Task: estimate the r²SCAN result for SrCaPd2CuGe3 (P1) (uniaxially strained by +2% along [001]).
Answer: theoretical bandgap 0.00 eV

Q: What does PBEsol+SOC give for full-Heusler ZrCo2Ga (biaxially strained by +2% in the (001) plane, cell otherwise fixed)?
A: The theoretical bandgap is 0.00 eV.

Task: estimate the TM result for RaCr2Bi2 (I4/mmm) (at 1.5 GPa).
Answer: theoretical bandgap 0.00 eV

Q: What does HSE give for Rh5Al3 (Cmmm)?
A: The theoretical bandgap is 0.00 eV.

Task: estimate the HSE result for Bi8Te3 (R-3m).
Answer: theoretical bandgap 0.00 eV

Q: What does AM05 give for Li2BaCd2Ge2 (R-3m) (uniaxially strained by +2% along [1-100])?
A: The theoretical bandgap is 0.00 eV.

Q: What does HSE give for CoNiFe6 (Cmmm) (+4.5% shear strain between [010] and [100])?
A: The theoretical bandgap is 0.00 eV.

Task: estimate the GLLB-SC result for WCl6 (R-3).
Answer: theoretical bandgap 3.08 eV